Calculated properties

Crystal	Space group	System	Theory	Remark	Result
cubic antiperovskite Sr3BiN	-	oxygen substitutional on nitrogen (O_N), at the defect's most favorable μ limit	r2SCAN+rVV10 with HSE06 band edges	further charges may be stable; Its formation energy is below zero at every Fermi level, so either the crystal takes up this defect in bulk, or a competing phase that would limit it isn't listed	charge-state 0 formation energy (EF at the VB maximum) -0.17 eV
double perovskite strontium aluminum niobate	-	titanium substitutional on niobium (Ti_Nb), at the defect's most favorable μ limit	r2SCAN with HSE06 band edges	-	charge-state 0 formation energy (EF at the VB maximum) 1.08 eV; charge-state -1 formation energy (EF at the VB maximum) 1.85 eV
AlV3O9	C2/c	V on Al's site, in the growth that favours it most	r2SCAN with HSE06 band edges	further charges may be stable	charge-state +2 formation energy (EF at the VB maximum) -4.19 eV; charge-state +1 formation energy (EF at the VB maximum) -2.47 eV; charge-state 0 formation energy (EF at the VB maximum) 0.11 eV
Al11 N1 O15	P1, triclinic	carbon substitutional on nitrogen (C_N), at the defect's most favorable μ limit	r2SCAN with HSE06 band edges	-	charge-state +2 formation energy (EF at the VB maximum) -0.60 eV
scheelite lanthanum orthoniobate	-	native niobium interstitial (Nb_i), at the defect's most favorable μ limit	r2SCAN with HSE06 band edges	further charges may be stable	charge-state +5 formation energy (EF at the VB maximum) -13.33 eV; charge-state +4 formation energy (EF at the VB maximum) -10.67 eV; charge-state +3 formation energy (EF at the VB maximum) -8.04 eV; charge-state +2 formation energy (EF at the VB maximum) -4.64 eV; charge-state +1 formation energy (EF at the VB maximum) -1.01 eV; charge-state 0 formation energy (EF at the VB maximum) 3.43 eV
hexagonal yttrium(III) oxide	P-3m1, trigonal	lanthanum substitutional on yttrium (La_Y), at the defect's most favorable μ limit	r2SCAN with HSE06 band edges	-	charge-state +1 formation energy (EF at the VB maximum) -0.20 eV; charge-state 0 formation energy (EF at the VB maximum) 0.33 eV; charge-state -1 formation energy (EF at the VB maximum) 5.80 eV; charge-state -2 formation energy (EF at the VB maximum) 11.33 eV
Ge3 Mg2 O8	C2/m, monoclinic	native oxygen interstitial (O_i), at the defect's most favorable μ limit	r2SCAN with HSE06 band edges	-	charge-state +2 formation energy (EF at the VB maximum) 0.81 eV
Ga2 Ge1 Mg1 N4	I-42m, tetragonal	cerium substitutional on magnesium (Ce_Mg), at the defect's most favorable μ limit	r2SCAN with HSE06 band edges	further charges may be stable	charge-state +1 formation energy (EF at the VB maximum) 0.29 eV
Nb9 O25 P1	I-4, tetragonal	carbon substitutional on oxygen (C_O), 8g site at (0.05, 0.12, -0.0), under growth conditions most favorable to the defect	r2SCAN with HSE06 band edges	By its imaginary polar vibration the perfect crystal would distort at 0 K, and these numbers are for the undistorted form	charge-state +4 formation energy (EF at the VB maximum) -8.58 eV; charge-state +2 formation energy (EF at the VB maximum) -2.47 eV; charge-state +1 formation energy (EF at the VB maximum) 0.61 eV; charge-state -1 formation energy (EF at the VB maximum) 7.62 eV; charge-state -2 formation energy (EF at the VB maximum) 10.28 eV
rock-salt baria	-	carbon substitutional on oxygen (C_O), at the defect's most favorable μ limit	r2SCAN with HSE06 band edges	further charges may be stable	charge-state +4 formation energy (EF at the VB maximum) -5.44 eV; charge-state +3 formation energy (EF at the VB maximum) -3.04 eV; charge-state +2 formation energy (EF at the VB maximum) -1.34 eV; charge-state +1 formation energy (EF at the VB maximum) 1.50 eV
As2 O6 Sr1	P-31m, trigonal	carbon substitutional on oxygen (C_O), at the defect's most favorable μ limit	r2SCAN with HSE06 band edges	further charges may be stable	charge-state +2 formation energy (EF at the VB maximum) -0.13 eV
Sr5Ga6O14	P21/c	Co on Ga's site, site 4e at 0.1 0.73 0.74, in the growth that favours it most	r2SCAN with HSE06 band edges	-	charge-state 0 formation energy (EF at the VB maximum) 0.53 eV
Zn4V2O9	P21	interstitial Zn, in the growth that favours it most	r2SCAN with HSE06 band edges	-	charge-state +1 formation energy (EF at the VB maximum) -0.40 eV
niobia	P1, triclinic	hafnium substitutional on niobium (Hf_Nb), 1a site (0.94, 0.35, 0.53), most favorable growth conditions for the defect	r2SCAN with HSE06 band edges	further charges may be stable	charge-state -1 formation energy (EF at the VB maximum) 2.70 eV
Ba2 La1 Nb1 O6	C2/m, monoclinic	barium-on-lanthanum antisite defect (Ba_La), at the defect's most favorable μ limit	r2SCAN with HSE06 band edges	-	charge-state -1 formation energy (EF at the VB maximum) 2.40 eV
erbium pyrogermanate (Er2Ge2O7)	-	native germanium interstitial (Ge_i), at the defect's most favorable μ limit	r2SCAN with HSE06 band edges	further charges may be stable	charge-state +1 formation energy (EF at the VB maximum) 1.73 eV
zinc-blende ZnO	-	aluminum substitutional on zinc (Al_Zn), at the defect's most favorable μ limit	r2SCAN with HSE06 band edges	further charges may be stable	charge-state 0 formation energy (EF at the VB maximum) 0.20 eV
V2O3(SeO4)2	C2/c	S on O's site, site 8f at 0.1 0.11 0.62, in equilibrium with the phases into which the crystal would decompose	r2SCAN with HSE06 band edges	further charges may be stable	charge-state +3 formation energy (EF at the VB maximum) 0.35 eV
natrotantite (Na2Ta4O11)	-	native tantalum interstitial (Ta_i), at the defect's most favorable μ limit	r2SCAN with HSE06 band edges	further charges may be stable	charge-state +1 formation energy (EF at the VB maximum) 0.59 eV
Mg2 S1 Se1	P3m1, trigonal	manganese substitutional on magnesium (Mn_Mg), Wyckoff 1b, x = 1/3, y = 2/3, z = 0.48, at the chemical potential limit most favourable to the defect	r2SCAN with HSE06 band edges	-	charge-state +3 formation energy (EF at the VB maximum) 0.51 eV; charge-state +2 formation energy (EF at the VB maximum) -0.27 eV; charge-state +1 formation energy (EF at the VB maximum) -0.46 eV; charge-state 0 formation energy (EF at the VB maximum) 0.06 eV
barium monotelluride	P63/mmc, hexagonal	strontium substitutional on barium (Sr_Ba), at the defect's most favorable μ limit	r2SCAN+rVV10 with HSE06 band edges	-	charge-state 0 formation energy (EF at the VB maximum) 0.24 eV
Ba1 O8 P2 Sn1	C2/m, monoclinic	native oxygen interstitial (O_i), at the defect's most favorable μ limit	r2SCAN with HSE06 band edges	-	charge-state +2 formation energy (EF at the VB maximum) 1.53 eV
CdSO4·H2O	P21/c, monoclinic	silver substitutional on cadmium (Ag_Cd), at the defect's most favorable μ limit	r2SCAN with HSE06 band edges	-	charge-state +1 formation energy (EF at the VB maximum) -0.15 eV
Al6 C3 N2	R-3m, rhombohedral	carbon-on-nitrogen antisite defect (C_N), at the defect's most favorable μ limit	r2SCAN with HSE06 band edges	further charges may be stable	charge-state -1 formation energy (EF at the VB maximum) 0.27 eV
Mo1 Nb2 O8	P1, triclinic	titanium substitutional on niobium (Ti_Nb), 1a site (0, 0, 0), most favorable growth conditions for the defect	r2SCAN with HSE06 band edges	-	charge-state +2 formation energy (EF at the VB maximum) -1.01 eV; charge-state -1 formation energy (EF at the VB maximum) 2.82 eV
Ba2 O16 Zr7	R-3, rhombohedral	native zirconium interstitial (Zr_i), at the defect's most favorable μ limit	r2SCAN with HSE06 band edges	further charges may be stable	charge-state +1 formation energy (EF at the VB maximum) 0.20 eV
BaMgF4	Cmc21	Fe on Mg's site, in the growth that favours it most	r2SCAN with HSE06 band edges	-	charge-state 0 formation energy (EF at the VB maximum) 0.19 eV
ZnMo2O7	P21	Nb on Mo's site, site 2a at 0.39 0.62 0.34, in the growth that favours it most	r2SCAN with HSE06 band edges	further charges may be stable	charge-state 0 formation energy (EF at the VB maximum) 2.30 eV; charge-state -1 formation energy (EF at the VB maximum) 4.04 eV
Bi4Ti3O12	Pc	V on Ti's site, site 2a at 0.58 0.25 0.36, in the growth that favours it most	r2SCAN with HSE06 band edges	-	charge-state 0 formation energy (EF at the VB maximum) 0.38 eV
monoclinic bismuth scandium oxide	-	zirconium substitutional on scandium (Zr_Sc), 4e site at (0, 0.25, 0.25), most favorable growth conditions for the defect	r2SCAN with HSE06 band edges	-	charge-state 0 formation energy (EF at the VB maximum) 1.22 eV
B15 Ba1 K7 O30 Y2	R32, rhombohedral	lanthanum substitutional on barium (La_Ba), at the defect's most favorable μ limit	r2SCAN with HSE06 band edges	-	charge-state +1 formation energy (EF at the VB maximum) -3.64 eV; charge-state -1 formation energy (EF at the VB maximum) 7.97 eV
orthorhombic barium difluoride	-	lanthanum substitutional on barium (La_Ba), at the defect's most favorable μ limit	r2SCAN with HSE06 band edges	further charges may be stable	charge-state +1 formation energy (EF at the VB maximum) -6.90 eV